First-principles data

formula  symmetry  system  theory  remark  result
cubic Sc2O3  No. 206  H-vacancy pair (H_i–V_Sc), ground-state structure at each charge state q  DFT (r2SCAN)  the pair may not be bound; not checked against measurements  ΔV_rel (q = -4, EF = EV) 15.6 Å3; trace of the relaxation volume tensor for q = -4, EF at the CBM 10.3 Å3; formation energy shift per percent of tensile biaxial (001) strain, q = -4, at EF = EV -196 meV/%; strain derivative of the defect formation energy for uniaxial stress along [110] (tensile strain positive), charge state -4, EF at the VBM, minimum over defect orientations -101 meV/%; strain coefficient of the formation energy (tension positive) for uniaxial loading along [110] with free lateral relaxation, most positive over orientations, charge -4, Fermi level at EV -48 meV/%
gaseous SnMe3(OPh)⁻  -  doublet, anion of: trimethyl(phenoxo)tin  ωB97X-D3(BJ)  -  highest Hirshfeld spin population on one methyl ligand 0.20; Hirshfeld spin population on the phenoxo ligand 0.16
H-covered 4H-SiC(000-1)  -  reaction H(g) + H* → H2(g) (abstraction by a radical) at a surface C atom, 0.98 nm² cell  rev-vdW-DF2//r2SCAN+rVV10  r2SCAN+rVV10 missed its lab check on barriers  forward reaction barrier from the adsorbed state 0.00 eV; apparent activation energy (TS relative to the separated reactants) -0.10 eV; reverse activation energy from the adsorbed products 0.32 eV; overall energy barrier including desorption (largest rise from any state to a later one) 0.08 eV
supported Au_6 cluster on bare ZrN(100)  -  lowest-energy non-flat-lying structure  r2SCAN+rVV10  the program warned about an electronic state  shortest Au-Au internuclear distance in the cluster 2.78 angstrom; shortest distance to a surface Zr atom 2.74 angstrom; net Bader charge of the cluster -3.17 e; ms of the cluster (Hirshfeld, net) 0.0 μ_B; cluster adhesion energy referenced to the unrelaxed gas-phase cluster in its supported shape (positive means bound) 11.18 eV
SiH2Cl2 on low-cristobalite SiO2(101) with OSiMe3 and OH densities of 2.4 and 2.4 per nm², respectively  -  molecular adsorption, coverage 0.61 nm⁻²  CCSD(T)-corrected RPA+rSE//r2SCAN+rVV10  not checked against measurements; distant slab atoms move, so it may depend on the cell's size; one of several forms of this termination  E_slab+ads − E_slab − E_ads,free -0.43 eV
La-doped m-ZrO2 (P21/c), 6.25 cat% La, with 1.56% compensating O vacancies  -  in-plane lattice fixed to the polar phase's (001) plane at -1% biaxial strain, most stable orientation of this phase, one Zr30La2O63 special quasirandom structure  r2SCAN+rVV10  -  Z*(La), mean 4.35 e; Z*(Zr), mean 5.29 e; Z*(O), mean -2.66 e
slab model of the monoclinic Hf0.5Zr0.5O2 (010) surface (P21/c, free-standing, 6 cation layers)  -  alternating Hf and Zr planes, 1 × (2 N substituted for 3 O) per 27 Å² cell on each surface  one-shot HSE06 on r2SCAN+rVV10 orbitals and geometries  not checked against measurements; the k-mesh can miss a band edge  ionisation energy I measured to the upper of the slab's two vacuum levels 7.80 eV; IE (lower-E_vac face) 5.73 eV; E_vac − E_CBM at the surface with the higher vacuum level 4.58 eV; lower-vacuum-level-side electron affinity 2.50 eV; calculated band gap (counting any surface states) 3.22 eV
monoclinic HfO2  P21/c  Co on Hf's site, net spin 4 μB at charge +1 and 5 μB at charge 0, in a metastable form at charge +1  HISS + one-dimensional multiphonon theory with HSE06 coupling  the same atoms are lower as another defect; may be a broken-symmetry spin state; the host also self-traps holes; from an extrapolated curve; near or past the s-wave limit, so it only shows fast capture; such values missed their lab check badly, and real capture can be far faster  direct nonradiative multiphonon hole capture cross section at room temperature, initial charge state 0 2.9e-14 cm²
reaction C6H6* → cyclo[CCHCHCHCHCH]* + H* on Si-terminated tetragonal MoSi2(112)  -  -  harmonic transition-state theory on RPBE//rev-vdW-DF2  the reactant is unbound in this method, so this means little  log10(kf/s⁻¹) at 200 °C 6.5; log10(kf/s⁻¹) at 300 °C 7.9; log10(kf/s⁻¹) at 400 °C 8.9
In-Ga-Zn oxide (amorphous, 5:1:6 metal atomic ratio)  -  Zn atom (bonded to 4 O; 2.42 Å from the defect) at interstitial H (charge -1; as H on metal; nearest metals In at 1.9 Å, Zn at 1.9 Å, Zn at 2.4 Å, In at 2.5 Å and Ga at 3.2 Å)  HSE06 on r2SCAN geometries  such values missed their lab check; a learned potential made the glass; usually not the lowest form at this charge  nuclear quadrupole coupling constant C_Q of ⁶⁷Zn 11.3 MHz
Al2SiO5 glass  -  reaction Al-O + HF → Al-F + H-O of one molecule with one Al-O bond, for one 1.8 Å Al–O linkage taken as typical, its attacked Al having 4 bonds to O and its outgoing O having 1 to Si and 2 to Al, at 92° and 138° to the linkage  r2SCAN+rVV10  a learned potential made the glass  ZPE correction to the reaction energy (from the gas-phase molecule and pristine glass) 0.10 eV
tetragonal LaMgSi2  No. 141  at the r2SCAN equilibrium geometry  HSE06 + Boltzmann transport with a constant mean free path  the same calculation in r2SCAN missed its lab check; so anisotropic that a polycrystal's value can lie far from the mean  apparent charge-carrier density from the modulus of the mean Hall constant at 295 K 1.89 ×10²² cm⁻³; μ_Hall/ℓ (T = 295 K, MFP ℓ in nm) 1.01 cm²/Vs